First-principles data

Na6MgS4 (P63mc), interstitial Na, in the growth that favours it most; r2SCAN with HSE06 band edges; energy of defect formation with the Fermi level at the gap centre -0.51 eV
CaBi2HfO6 (R3), point defect Li(Ca), in the growth regime where the defect forms most readily; r2SCAN with HSE06 band edges (remark: further charges may be stable); energy of defect formation with the Fermi level at the gap centre -0.23 eV
TbHo3S6 (P2_1/m), point defect Tm(Tb), in the growth regime where the defect forms most readily; r2SCAN with HSE06 band edges; energy of defect formation with the Fermi level at the gap centre 0.28 eV
HgCd3S4 (P-43m), Cd vacancy, in the growth that favours it most; r2SCAN+rVV10 with HSE06 band edges (remark: further charges may be stable); energy of defect formation with the Fermi level at the gap centre 2.08 eV
YCuOSe (P4/nmm), point defect N(O), in the growth regime where the defect forms most readily; r2SCAN with HSE06 band edges; energy of defect formation with the Fermi level at the gap centre 1.64 eV
ordered Mg0.25Cd0.75Se (P-43m), point defect F(Se), in the growth regime where the defect forms most readily; r2SCAN+rVV10 with HSE06 band edges (remark: further charges may be stable); energy of defect formation with the Fermi level at the gap centre 1.55 eV
CdZn3Te4 (P-43m), Cd on Zn's site, in the growth that favours it most; r2SCAN+rVV10 with HSE06 band edges; energy of defect formation with the Fermi level at the gap centre 0.02 eV
AgCuGa2Te2Se2 (C2), point defect F(Te), in the growth regime where the defect forms most readily; r2SCAN+rVV10 with HSE06 band edges; energy of defect formation with the Fermi level at the gap centre 1.64 eV
β-NaFeO2-type MgSnN2, point defect Al(Mg), in equilibrium with the host's decomposition products; r2SCAN with HSE06 band edges; energy of defect formation with the Fermi level at the gap centre -0.10 eV
NaCl-type BaS, point defect Ba(i), in the growth regime where the defect forms most readily; r2SCAN+rVV10 with HSE06 band edges (remark: further charges may be stable); energy of defect formation with the Fermi level at the gap centre 1.25 eV
Sr2MgAs2 (Cmc21), Fe on Mg's site, in the growth that favours it most; r2SCAN+rVV10 with HSE06 band edges; energy of defect formation with the Fermi level at the gap centre 0.74 eV
Zr3O3N2 (Cm), C on N's site, site 2a at 0.09 0 0.18, in the growth that favours it most; r2SCAN with HSE06 band edges (remark: further charges may be stable); energy of defect formation with the Fermi level at the gap centre 2.82 eV